{"formula": "YPdAuSn", "sg": "F-43m", "case": "197Au Mössbauer spectrum", "xc": "DFT-r2SCAN", "gold quadrupole splitting Δ [mm/s]": 0.00}
{"formula": "Ba4Ag2Au5 intermetallic", "sg": "P2/m", "xc": "DFT-r2SCAN", "Ba 5p orbital occupancy per atom": 6.0, "occupied Ba 5p band center relative to the Fermi level [eV]": -14.16, "Ag 4d orbital occupancy per atom": 9.9, "occupied Ag 4d band center relative to the Fermi level [eV]": -4.92, "Au 5d orbital occupancy per atom": 9.8, "occupied Au 5d band center relative to the Fermi level [eV]": -4.42}
{"formula": "MoPt5 intermetallic", "sg": "Cmmm", "xc": "DFT-r2SCAN", "distance between the nearest molybdenum and platinum atoms [Å]": 2.71, "Pt–Pt nearest-neighbor distance [Å]": 2.73}
{"formula": "La3Zn11", "sg": "Immm", "xc": "DFT-r2SCAN", "imaginary part of the interband dielectric function at 0.5 eV": 88, "imaginary part of the interband dielectric function at 0.75 eV": 60, "imaginary part of the interband dielectric function at 1 eV": 45, "imaginary part of the interband dielectric function at 1.25 eV": 35, "imaginary part of the interband dielectric function at 1.5 eV": 31, "imaginary part of the interband dielectric function at 2 eV": 27}
{"formula": "lanthanum iridium gallium germanide (LaIr2GaGe)", "sg": "P4/nmm", "xc": "DFT-r2SCAN", "imaginary part of the interband dielectric function at 3 eV": 15, "imaginary part of the interband dielectric function at 5 eV": 9.0}
{"formula": "Ag2Sc2NpSe6", "sg": "C2/m", "xc": "r2SCAN+rVV10", "electric field gradient Vzz at Ag [×10²¹ V/m²]": -6.45, "ηQ(Ag)": 0.67, "electric field gradient Vzz at Sc [×10²¹ V/m²]": 0.74, "ηQ(Sc)": 0.13, "magnitude of the Sc quadrupole coupling constant [MHz]": 3.91, "highest-frequency Sc NQR line [MHz]": 0.836}
{"formula": "cesium zinc neptunium chloride (CsZn2NpCl8)", "sg": "R-3", "xc": "r2SCAN+rVV10 shifted to the HSE06 gap", "static refractive index n(0)": 1.72, "ε_inf": 2.97, "real refractive index (589 nm)": 1.75, "double refraction at long wavelengths": 0.027, "birefringence at 589 nm": 0.031, "Abbe no.": 45}
{"formula": "Cs2TlBi2 intermetallic", "sg": "C2/c", "xc": "r2SCAN+rVV10", "mean atoms-in-molecules (AIM) charge on Cs [e]": 0.68, "mean atoms-in-molecules (AIM) charge on Tl [e]": -0.03, "mean atoms-in-molecules (AIM) charge on Bi [e]": -0.67}
{"formula": "HfRu2Zn intermetallic", "sg": "P4/mmm", "xc": "DFT-r2SCAN", "shear modulus of elasticity [GPa]": 93.3, "elastic modulus (E) [GPa]": 243, "Poisson's ratio": 0.30, "mass per unit volume [g/cc]": 12.2, "bulk modulus (K) [GPa]": 205, "elastic anisotropy index Aᵁ": 0.05}
{"formula": "SrSn2Br6·5H2O", "sg": "C2/c", "xc": "r2SCAN+rVV10", "dE_g/dP [meV/GPa]": -68.8, "calculated ∂Eg/∂(ln V) [eV]": 1.30, "calculated derivative of the smallest direct gap with respect to ln V [eV]": 0.78, "bulk modulus (K) [GPa]": 18.8}
{"formula": "LiHgBi intermetallic", "sg": "F-43m", "xc": "DFT-HSE06", "calculated band gap in the presence of spin-orbit coupling [eV]": 0.00}
{"formula": "Ag3SiTe4", "sg": "Pmn21", "xc": "DFT-HSE06", "calculated band gap Eg [eV]": 0.00}
{"formula": "AlPO4 (aluminium phosphate)", "sg": "P21", "xc": "r2SCAN with spin–orbit coupling", "VB spin splitting [meV]": 0.00, "magnitude of the conduction-band spin splitting [meV]": 0.00}
{"formula": "potassium titanium vanadium fluoride (KTiVF6)", "sg": "C2/c", "xc": "DFT-HSE06", "magnitude of the largest V magnetic moment within atomic spheres [μ_B]": 2.28, "magnitude of the largest Ti magnetic moment within atomic spheres [μ_B]": 0.73}
{"formula": "PdPt15Zn4", "sg": "P4/mmm", "xc": "DFT-r2SCAN", "ΔEf [eV per atom]": -0.31}
{"formula": "LaNi3Ga intermetallic", "sg": "Imma", "xc": "DFT-r2SCAN", "lightness (L*)": 82, "a*": -1, "yellowness (b*)": 7, "chroma C*": 7}
{"formula": "ScTaIr6 intermetallic", "sg": "P4/mmm", "case": "Mössbauer signal from 193Ir nuclei", "xc": "DFT-r2SCAN", "average isomer shift relative to Ir metal [mm/s]": 0.60}
{"formula": "Mg5Pt6Sb", "sg": "Immm", "xc": "DFT-r2SCAN", "width of the energy range where the principal components of Re ε differ in sign [eV]": 0.00, "⟨ε2^inter⟩ (800–2500 nm)": 42}
{"formula": "silver manganese chloride (AgMnCl3)", "sg": "R-3", "xc": "r2SCAN+U", "highest spin moment in any atom-centred sphere [μ_B]": 4.50}
{"formula": "BaMgIn2Ga intermetallic", "sg": "I-4m2", "xc": "DFT-r2SCAN", "Ba-5d N(EF) per eV per Ba atom": 0.44, "In-5s N(EF) per eV per In atom": 0.025, "In-5p N(EF) per eV per In atom": 0.40, "Ga-4s N(EF) per eV per Ga atom": 0.055, "Ga-4p N(EF) per eV per Ga atom": 0.23}
{"formula": "Mg2NiZn3 intermetallic", "sg": "R-3m", "xc": "DFT-r2SCAN", "Ni 3d orbital occupancy per atom": 9.1, "occupied Ni 3d band center relative to the Fermi level [eV]": -1.67, "Zn 3d orbital occupancy per atom": 10, "occupied Zn 3d band center relative to the Fermi level [eV]": -7.65}
{"formula": "Ge2S3SbSc6", "sg": "C2/m", "xc": "DFT-r2SCAN", "magnitude of the Sb quadrupole coupling constant [MHz]": 25.7, "highest-frequency Sb NQR line [MHz]": 7.16}
{"formula": "BaEu2I6", "sg": "P-31m", "xc": "r2SCAN+rVV10 shifted to the HSE06 gap", "refractive index for 589 nm light polarised normal to the c axis": 1.87, "refractive index nc at 589 nm": 1.84}
{"formula": "Ba6I2STe3", "sg": "C2/m", "xc": "r2SCAN+rVV10", "ΔEf [eV per atom]": -2.00}